DFT results

formula; space group; method; formation energy [eV/atom]
AuSn₂As₂; R3̄m, #166; r2SCAN; 0.10